DFT results

According to first-order quasi-harmonic phonons in HSE06 (with r2SCAN's k-mesh correction), monoclinic LaTaO4 (lanthanum orthotantalate) in C2/c, monoclinic has a share of the positive part of the expansion at 300 K that modes with a negative Grüneisen parameter cancel, by HSE06 of 0.00 %, a thermal expansion along a at 300 K by HSE06 of -0.6 10⁻⁶/K, a thermal expansion along b at 300 K by HSE06 of 15.6 10⁻⁶/K, a thermal expansion along c at 300 K by HSE06 of 13.7 10⁻⁶/K, a lowest thermal expansion in any direction at 300 K by HSE06 of -7.0 10⁻⁶/K and a highest thermal expansion in any direction at 300 K by HSE06 of 22.7 10⁻⁶/K. In the lab, LaTaO4 (layered perovskite) shows a linear thermal expansion coefficient of 5.33 10⁻⁶/K (dilatometry).

At the first-order quasi-harmonic phonons in HSE06 (with r2SCAN's k-mesh correction) level, cubic Zn2Ag9Si2 in I-43m, cubic shows a share of the positive part of the expansion at 300 K that modes with a negative Grüneisen parameter cancel, by HSE06 of 0.00 %.